Compound, System, Functional, Remark, Mean out-of-plane polar cation–anion displacement δz in the bulk crystal [angstrom]
"HfN/ZnO/HfN stack in short circuit ((0001)-oriented wurtzite film, Hf-terminated (111) electrodes)", "slab spanning 8 cation planes, NaCl-structure HfN constrained to the film's in-plane lattice, one domain", r2SCAN+rVV10, not checked against measurements, 0.63
a shorted capacitor of tetragonal (P4mm) PbZr0.5Ti0.5O3 (001) between Rh-ended RhAl(001) electrodes, "17 cation planes thick, ending in (Zr,Ti)O2, ordered alloy, CsCl-type RhAl strained to fit the film, abrupt single-domain model", r2SCAN+rVV10, not checked against measurements, 0.42
shorted MIM capacitor with a wurtzite GaN(0001) dielectric and V(110) electrodes, "8 cation monolayers thick, bcc vanadium strained to fit the film, single domain", r2SCAN+rVV10, not checked against measurements, 0.64
Pca2_1 Hf0.5Zr0.5O2(111) ferroelectric capacitor with Pt(111) electrodes under short-circuit boundary conditions, "6 cation planes thick, ordered alloy, fcc Pt strained to fit the film, abrupt single-domain model, polarization counted from cubic fluorite, with 1/2 O removed for each outermost cation at its top interface, polarized toward the top interface", r2SCAN+rVV10, not checked against measurements, 0.17
short-circuited Ru(0001)/Hf0.5Zr0.5O2(111)/Ru(0001) capacitor with a polar Pca2_1 film, "6 cation planes thick, ordered alloy, hcp Ru strained to fit the film, single domain, polarization counted from cubic fluorite, with Ga in place of all the outermost cations and 1/2 O removed for each outermost cation at its top interface, polarized toward the top interface", r2SCAN+rVV10, not checked against measurements, 0.17
shorted metal-ferroelectric-metal structure of Pca2_1 Hf0.5Zr0.5O2(001) with Ta-terminated TaN(111) as top and bottom electrodes, "ordered alloy slab spanning 8 cation planes, NaCl-structure TaN constrained to the film's in-plane lattice, one domain, abrupt interfaces, 1/2 extra oxygen per outermost cation at the top interface, P referenced to cubic fluorite and pointing away from that interface", r2SCAN+rVV10, not checked against measurements, 0.29
shorted MIM capacitor with a wurtzite AlN(0001) dielectric and Pt(111) electrodes, "8 cation planes thick, fcc Pt strained to fit the film, abrupt single-domain model, with 1/3 N removed and 1/3 O added for each outermost cation at its top interface, polarized away from the top interface", r2SCAN+rVV10, not checked against measurements, 0.59
"TiN/Al0.67Sc0.33N/TiN stack in short circuit ((0001)-oriented wurtzite film, Ti-terminated (111) electrodes)", "8 cation planes thick, ordered alloy with zigzag chains of the minority cation, rock-salt TiN strained to the film, abrupt single-domain model, Mo replacing the metal in the electrode's first plane at the top interface, P pointing away from the top interface", r2SCAN+rVV10, not checked against measurements, 0.50